Q: What does a mean-field microkinetic model on r²SCAN+rVV10//rev-vdW-DF2 (worse than guessing on published processes) give for thermal ALD of Ni2Si on Ni-terminated δ-Ni2Si(100) (axes b < a < c) from Ni(iPr-amd)2, then Si3H8 (doses: 10 Pa for 2 s then 100 Pa for 10 s, with 5 s purges, iPr-amd: N,N'-diisopropylacetamidinate) (remark: this model missed its lab check; growth from the precursor alone may be false; the model has no sink for the precursor's carbon, so any that stays limits growth; saturation is unsure, as dense layers rebuild the surface; no growth of Ni2Si, with solid C favoured; that may be false, as this functional puts deposition too far uphill)?
A: The net Ni atom uptake per ALD cycle at 100 °C is 0.00 atoms/nm², the net Si atom uptake per ALD cycle at 100 °C is 0.00 atoms/nm², the net Ni atom uptake per ALD cycle at 200 °C is 0.0052 atoms/nm² and the net Si atom uptake per ALD cycle at 200 °C is 0.010 atoms/nm².

Q: What does a mean-field microkinetic model on optB88-vdW//rev-vdW-DF2 (worse than guessing on published processes) give for thermal ALD of NiSi2 on Si-terminated NiSi2(111) from NiCp(NO), then SiCl4, then H2 (doses: 10 Pa for 2 s then 100 Pa for 10 s then 100 Pa for 10 s, with 5 s purges) (remark: this model missed its lab check; growth from the precursor alone may be false; the model has no sink for the precursor's carbon, so any that stays limits growth; some by-products' volatility is assumed; saturation is unsure, as dense layers rebuild the surface; no growth of NiSi2, with solid Si3N4 favoured; that may be false, as this functional puts deposition too far uphill; not yet steady)?
A: The net Ni atom uptake per ALD cycle at 200 °C is 0.0088 atoms/nm² and the net Si atom uptake per ALD cycle at 200 °C is 0.00 atoms/nm².

Q: What does a mean-field microkinetic model on RPBE//rev-vdW-DF2 (worse than guessing on published processes) give for thermal ALD of NiSi on Ni/Si-terminated NiSi(111) from NiCp(NO), then Si3H8 (doses: 10 Pa for 2 s then 100 Pa for 10 s, with 5 s purges) (remark: this model missed its lab check; the model has no sink for the precursor's carbon, so any that stays limits growth; saturation is unsure, as dense layers rebuild the surface; no growth of NiSi, with solid Si3N4 favoured; that may be false, as this functional puts deposition too far uphill; not yet steady)?
A: The net Ni atom uptake per ALD cycle at 100 °C is 0.0071 atoms/nm², the net Si atom uptake per ALD cycle at 100 °C is 0.0078 atoms/nm², the net Ni atom uptake per ALD cycle at 200 °C is 0.00 atoms/nm², the net Si atom uptake per ALD cycle at 200 °C is 0.00 atoms/nm², the net Ni atom uptake per ALD cycle at 300 °C is 0.015 atoms/nm² and the net Si atom uptake per ALD cycle at 300 °C is 0.030 atoms/nm².